Simulation summary

Crystal & Case & Method & Bader charge of the reacting Ru atom at the transition state [e] & Bader charge of the reacting S atom at the transition state [e] & Bader charge of the reacting Al atom at the transition state [e] & Bader charge of the reacting C atom at the transition state [e] \\
\hline
clean (0001) surface of ruthenium & reaction [C4H9S]* + AlMe2(OiPr) → Me* + [C4H9S]AlMe(OiPr)* (AlMe2(OiPr) = isopropoxodimethylaluminium) at a full inhibitor layer of butanethiol (bound by BuSH → C4H9S* + ½ H2; 5.7 per nm²), less one molecule per cell,, 1.57 nm² cell & r2SCAN+rVV10 & -0.41 & -0.38 & 2.27 & -0.33 \\